Computed values

| compound | space group | theory | density of states within about 0.2 eV of the Fermi level [states/eV per atom] | mean Fermi velocity [10⁵ m/s] |
|---|---|---|---|---|
| AlMoN2 | R-3m | DFT (PBEsol) | 0.286 | 6.219 |